H3O⁺-assisted cleavage of the Si–O bond by HF in water for the Si(OSiH3)2F-OSiH3 cluster model of SiO2 (3 additional explicit water molecules, 1 M preassociated etchant, associative pathway) was studied in r2SCAN-D4/SMD//B3LYP-D4 (remark: this method missed its lab check; the change with temperature is unreliable), where its log₁₀(k_TST/s⁻¹) per bond (80 °C, [preassociated etchant] = 1 M) equals 1.4. Within PBE0-D3(BJ)/SMD//B3LYP-D4, the aqueous cleavage of the Si-As bond of Si(OH)3-AsH2 (a cluster model of arsenic-doped silicon) by water (extra explicit H2O: 3, medium: pure water, mechanism: associative) (remark: this method missed its lab check; the change with temperature is unreliable) is found to have a log10 of the Eyring rate constant per bond (s⁻¹) in pure water at 80 °C of 0.8 and a log10 of the Eyring rate constant per bond (s⁻¹) in pure water at 160 °C of 1.8. Within LC-ωPBE-D3(BJ)/SMD//B3LYP-D4, Si-O scission by HOAc (aqueous, SiO2 modeled as the cluster Si(OSiH3)(OH)2-OSiH3) (3 additional explicit water molecules, 1 M etchant, associative mechanism) (remark: this method missed its lab check; the change with temperature is unreliable) is found to have a base-10 logarithm of the per-bond Eyring rate in s⁻¹ at 80 °C and an etchant concentration of 1 mol L⁻¹ of -1.1. Within r2SCAN-D4/SMD//B3LYP-D4, Si–O scission (cluster: Si(CH3)3-OSiH3, model for: low-k OSG, etchant: aq. H2F3⁻) (3 additional explicit water molecules, 1 M etchant, direct pathway without adduct formation) (remark: this method missed its lab check; the change with temperature is unreliable) is found to have a base-10 logarithm of the per-bond Eyring rate in s⁻¹ at 80 °C and an etchant concentration of 1 mol L⁻¹ of -0.4. Within r2SCAN-D4/SMD//B3LYP-D4, the aqueous oxidation of the Si-Si bond of SiH3-SiH3 (a cluster model of silicon) by H2O2 with HCl (1 mol dm⁻³ preassociated etchant, 3 further water molecules treated explicitly, oxidation in one elementary step) (remark: this method missed its lab check; the change with temperature is unreliable) is found to have a log₁₀(k_TST/s⁻¹) per bond (80 °C, [preassociated etchant] = 1 M) of -1.4. Within LC-ωPBE-D3(BJ)/SMD//B3LYP-D4, the aqueous cleavage of the Ti-N bond of Ti(NH2)3-NHTi(NH2)3 (a cluster model of a nitrogen-rich nitride of Ti) by acid hydrolysis with H3O⁺ (3 additional explicit water molecules, 1 M etchant, hydrolysis) (remark: this method missed its lab check; the change with temperature is unreliable; the metal has fewer neighbors than in many solids, so may react far more easily than its film; the metal may hold too few waters; ωB97M-V's barriers on metals are below measured ones; forms with a further bridge, which can be much lower, were left out) is found to have a base-10 logarithm of the per-bond Eyring rate in s⁻¹ at 80 °C and an etchant concentration of 1 mol L⁻¹ of 5.4 and a base-10 logarithm of the per-bond Eyring rate in s⁻¹ at 160 °C and an etchant concentration of 1 mol L⁻¹ of 6.8. Within r2SCAN-D4/SMD//B3LYP-D4, the aqueous-phase oxidation of Si(SiH3)2(OH)-SiH3 (a model cluster for silicon) by HO2⁻ at the Si-Si bond (oxidation via a stepwise pathway, no additional explicit solvent water, etchant at 1 M) (remark: this method missed its lab check; the change with temperature is unreliable; with so few waters the separated reactants lie too high, so the etchant seems too reactive) is found to have a base-10 logarithm of the per-bond Eyring rate in s⁻¹ at 80 °C and an etchant concentration of 1 mol L⁻¹ of 5.9. Within ωB97M-V/C-PCM//B3LYP-D4, the aqueous cleavage of the Si-O bond of Si(OH)3-OB(OH)3⁻ (a cluster model of borosilicate glass) by HF2⁻ (3 further explicit waters, etchant at 1 mol/L, associative path) (remark: this method missed its lab check; the change with temperature is unreliable; continuum solvation is poor at so high a charge) is found to have a base-10 logarithm of the per-bond Eyring rate in s⁻¹ at 80 °C and an etchant concentration of 1 mol L⁻¹ of 2.7. Si(GeH3)(SiH3)2-H + HF2⁻ (aqueous Si-H cleavage, SiGe cluster model) (3 additional explicit water molecules, 1 M etchant, direct pathway without adduct formation) was studied in ωB97M-V/C-PCM//B3LYP-D4 (remark: this method missed its lab check; the change with temperature is unreliable), where its base-10 logarithm of the per-bond Eyring rate in s⁻¹ at 80 °C and an etchant concentration of 1 mol L⁻¹ equals -2.4. the aqueous cleavage of the Si-O bond of Si(OH)3-OHf(OH)3 (a cluster model of a silicate of Hf) by water (3 further explicit waters, in pure water, associative path) was studied in r2SCAN-D4/SMD//B3LYP-D4 (remark: this method missed its lab check; the change with temperature is unreliable; the metal has fewer neighbors than in many solids, so may react far more easily than its film; the metal may hold too few waters; forms with a further bridge, which can be much lower, were left out), where its log10 of the Eyring rate constant per bond (s⁻¹) in pure water at 80 °C equals 2.2 and its log10 of the Eyring rate constant per bond (s⁻¹) in pure water at 160 °C equals 4.0. F⁻-induced Si–C bond scission in SiF3–CH3 (low-k SiCOH cluster model) in aqueous solution (no further explicit waters, etchant at 1 mol/L, associative path) was studied in DLPNO-CCSD(T)/CBS//B3LYP-D4 plus ωB97M-V/SMD solvation (remark: this method missed its lab check; the change with temperature is unreliable; rough, as its top isn't a saddle; B3LYP-D4 and ωB97M-V disagree, so the saddle may be misplaced; with so few waters the separated reactants lie too high, so the etchant seems too reactive), where its base-10 logarithm of the per-bond Eyring rate in s⁻¹ at 80 °C and an etchant concentration of 1 mol L⁻¹ equals -21.6. Within PBE0-D3(BJ)/SMD//B3LYP-D4, H3O⁺-promoted hydrolysis of the Ge–O bond of the SiGe oxide model cluster Ge(OH)3-OSi(OH)3 in water (3 additional explicit water molecules, 1 M etchant, associative mechanism) (remark: this method missed its lab check; the change with temperature is unreliable; probably too high, as the hydronium must stay beside the bond) is found to have a base-10 logarithm of the per-bond Eyring rate in s⁻¹ at 80 °C and an etchant concentration of 1 mol L⁻¹ of 1.7 and a base-10 logarithm of the per-bond Eyring rate in s⁻¹ at 160 °C and an etchant concentration of 1 mol L⁻¹ of 1.6. the aqueous cleavage of the Si-O bond of Si(OSiH3)2(CH3)-OSiH3 (a cluster model of a low-k organosilicate) by NH2OH (by its O) (3 further explicit waters, etchant at 1 mol/L, associative path) was studied in r2SCAN-D4/SMD//B3LYP-D4 (remark: this method missed its lab check; the change with temperature is unreliable), where its base-10 logarithm of the per-bond Eyring rate in s⁻¹ at 80 °C and an etchant concentration of 1 mol L⁻¹ equals -1.8. the aqueous oxidation of the Si-Si bond of SiH-Si across the dimer of a nine-atom cage cut from Si(100) and capped with H (a cluster model of silicon) by peracetic acid (3 further explicit waters, etchant at 1 mol/L, one-step oxidation) was studied in ωB97M-V/C-PCM//B3LYP-D4 (remark: this method missed its lab check; the change with temperature is unreliable), where its base-10 logarithm of the per-bond Eyring rate in s⁻¹ at 80 °C and an etchant concentration of 1 mol L⁻¹ equals -7.5. the cleavage of the Si–O bond by HF in water for the Si(OH)3-OGe(OH)3 cluster model of oxidized SiGe (3 additional explicit water molecules, 1 M etchant, associative mechanism) was studied in r2SCAN-D4/SMD//B3LYP-D4 (remark: this method missed its lab check; the change with temperature is unreliable), where its base-10 logarithm of the per-bond Eyring rate in s⁻¹ at 80 °C and an etchant concentration of 1 mol L⁻¹ equals 5.0. aqueous Ge-O scission with H2O2 as the etching species (no O-O cleavage, GeCl(OH)2-OGeH3 cluster for GeO2) (3 additional explicit water molecules, 1 M etchant, associative mechanism) was studied in r2SCAN-D4/SMD//B3LYP-D4 (remark: this method missed its lab check; the change with temperature is unreliable), where its base-10 logarithm of the per-bond Eyring rate in s⁻¹ at 80 °C and an etchant concentration of 1 mol L⁻¹ equals 5.0. the aqueous cleavage of the Ge-O bond of GeH(GeH3)2-OH (a cluster model of germanium) by HF2⁻ (3 further explicit waters, etchant at 1 mol/L, associative path) was studied in ωB97M-V/C-PCM//B3LYP-D4 (remark: this method missed its lab check; the change with temperature is unreliable), where its base-10 logarithm of the per-bond Eyring rate in s⁻¹ at 80 °C and an etchant concentration of 1 mol L⁻¹ equals 3.2. Within LC-ωPBE-D3(BJ)/SMD//B3LYP-D4, aqueous acid attack by H3O⁺ on cluster-modeled GaP (GaCl2(H2O)-PH2) with hydrolytic Ga-P bond rupture (3 additional explicit water molecules, 1 M etchant, hydrolysis) (remark: this method missed its lab check; the change with temperature is unreliable; the metal has fewer neighbors than in many solids, so may react far more easily than its film; the metal may hold too few waters; ωB97M-V's barriers on metals are below measured ones) is found to have a base-10 logarithm of the per-bond Eyring rate in s⁻¹ at 80 °C and an etchant concentration of 1 mol L⁻¹ of 4.2 and a base-10 logarithm of the per-bond Eyring rate in s⁻¹ at 160 °C and an etchant concentration of 1 mol L⁻¹ of 3.9. Within LC-ωPBE-D3(BJ)/SMD//B3LYP-D4, acid attack by aqueous H3O⁺ on the silicon nitride model cluster Si(OH)3-NH2 with hydrolysis of its Si–N bond (4 additional explicit water molecules, 1 M etchant, associative mechanism) (remark: this method missed its lab check; the change with temperature is unreliable; ωB97M-V's Si-N barriers are far below those from measured etch rates) is found to have a base-10 logarithm of the per-bond Eyring rate in s⁻¹ at 80 °C and an etchant concentration of 1 mol L⁻¹ of 8.3 and a base-10 logarithm of the per-bond Eyring rate in s⁻¹ at 160 °C and an etchant concentration of 1 mol L⁻¹ of 8.7. the aqueous cleavage of the Si-N bond of Si(CH3)2(NH2)-NHSiH3 (a cluster model of SiCN) by H3PO4 (3 further explicit waters, etchant at 1 mol/L, associative path) was studied in ωB97M-V/C-PCM//B3LYP-D4 (remark: this method missed its lab check; the change with temperature is unreliable; ωB97M-V's Si-N barriers are far below those from measured etch rates), where its base-10 logarithm of the per-bond Eyring rate in s⁻¹ at 80 °C and an etchant concentration of 1 mol L⁻¹ equals 8.1 and its base-10 logarithm of the per-bond Eyring rate in s⁻¹ at 160 °C and an etchant concentration of 1 mol L⁻¹ equals 7.0. HF2⁻ attack on Si(SiH3)3-H (a cluster representing silicon) with Si–H cleavage in water (3 additional explicit water molecules, 1 M etchant, associative mechanism) was studied in LC-ωPBE-D3(BJ)/SMD//B3LYP-D4 (remark: this method missed its lab check; the change with temperature is unreliable), where its base-10 logarithm of the per-bond Eyring rate in s⁻¹ at 80 °C and an etchant concentration of 1 mol L⁻¹ equals -1.5. Within PBE0-D3(BJ)/SMD//B3LYP-D4, aqueous acid attack by H3O⁺ on cluster-modeled SiCN (Si(NH2)3-NHSi(CH3)3) with hydrolytic Si-N bond rupture (3 additional explicit water molecules, 1 M etchant, associative mechanism) (remark: this method missed its lab check; the change with temperature is unreliable; probably overstates the barrier, as another protonated group would leave first; ωB97M-V's Si-N barriers are far below those from measured etch rates) is found to have a base-10 logarithm of the per-bond Eyring rate in s⁻¹ at 80 °C and an etchant concentration of 1 mol L⁻¹ of 5.4 and a base-10 logarithm of the per-bond Eyring rate in s⁻¹ at 160 °C and an etchant concentration of 1 mol L⁻¹ of 6.6. Within PBE0-D3(BJ)/SMD//B3LYP-D4, aqueous-phase rupture of the Si–O linkage by H2O, facilitated by H3PO4, in gallium silicate modeled as the cluster Si(OH)3-OGa(OH)2(H2O) (3 additional explicit water molecules, 1 M etchant, associative mechanism) (remark: this method missed its lab check; the change with temperature is unreliable; the metal has fewer neighbors than in many solids, so may react far more easily than its film; the metal may hold too few waters; forms with a further bridge, which can be much lower, were left out) is found to have a base-10 logarithm of the per-bond Eyring rate in s⁻¹ at 80 °C and an etchant concentration of 1 mol L⁻¹ of 0.4 and a base-10 logarithm of the per-bond Eyring rate in s⁻¹ at 160 °C and an etchant concentration of 1 mol L⁻¹ of 2.5. the aqueous cleavage of the W-O bond of WO2(OH)-OWO2OH (a cluster model of WO3) by HF2⁻ with NH4⁺ (3 further explicit waters, etchant at 1 mol/L, its parts already together, a path on which the metal first binds the new group) was studied in PBE0-D3(BJ)/SMD//B3LYP-D4 (remark: this method missed its lab check; the change with temperature is unreliable; the metal has fewer neighbors than in many solids, so may react far more easily than its film; the metal may hold too few waters; ωB97M-V's barriers on metals are below measured ones; forms with a further bridge, which can be much lower, were left out), where its log₁₀(k_TST/s⁻¹) per bond (80 °C, [preassociated etchant] = 1 M) equals 5.8.